Calculated properties

1. Y2GaAl (P4/mmm): PBEsol density of states within about 0.2 eV of the Fermi level 0.376 states/eV per atom, mean Fermi velocity 4.882 10⁵ m/s, shear modulus (Hill average) 35.37 GPa, Young's modulus (Hill average) 90.90 GPa, elastic constant C11 90.60 GPa, elastic constant C12 60.34 GPa
2. trigonal Sc3MoSn2N2 (P3m1): MS2 density of states within about 0.2 eV of the Fermi level 0.354 states/eV per atom